Simulation summary

[HSE06 on r2SCAN geometries] amorphous InGaZnO4 of low density (5.53 g/cm³), O atom (bonded to 1 In, 1 Ga and 1 Zn at 1.82 to 2.05 Å), defect-free, quenched sample 4 (remark: such values missed their lab check; a learned potential made the glass): ¹⁷O quadrupolar coupling constant C_Q = 4.15 MHz